r²SCAN predicts that InRh3C (Pm-3m, No. 221) has a position of the reflectivity dip of 520 nm and a reflectivity at the dip of 48 %.
r²SCAN gives Na3In3SnS8 (R-3m) an average Bader volume of Na of 9.5 Å3, an average Bader volume of In of 15.0 Å3, an average Bader volume of Sn of 14.5 Å3 and an average Bader volume of S of 30.5 Å3.
r2SCAN shifted to the HSE06 gap gives Cd2TmSbO6 (R3, No. 146) a refractive index perpendicular to the c axis at 589 nm of 2.02 and a refractive index n in the crystallographic c direction at λ = 589 nm of 1.98.
r2SCAN+rVV10 predicts that Sn2ULi3Te6 (C2/m, No. 12) has a ΔE_hull of 45 meV atom⁻¹, a cohesive energy Ec of 3.49 eV atom⁻¹, a density of 6.05 g cm⁻³ and a heat of formation with spin-orbit effects included of -0.760 eV atom⁻¹.
r²SCAN predicts that Pd2RhCaB (P4/mmm, No. 123) has a L* of 82, a CIE a* of -2, a CIE b* of 1 and a CIELAB chroma C* of 3.
r²SCAN predicts that Pt4Mg4Ca3 (Immm, No. 71) has a real part of the dielectric function at 633 nm of -8.2 and an ε″(633 nm) of 15.
r2SCAN+rVV10 predicts that SnInCa4P2 (Amm2, No. 38) has an avg. Im ε_inter for λ from 800 to 2500 nm of 14.
HSE predicts that Cs2PoCl6 (Fm-3m, No. 225) has a calculated minimum direct band gap of 4.26 eV, a calculated band gap including spin-orbit coupling of 2.94 eV and a calculated lowest direct energy gap with spin–orbit effects of 3.29 eV.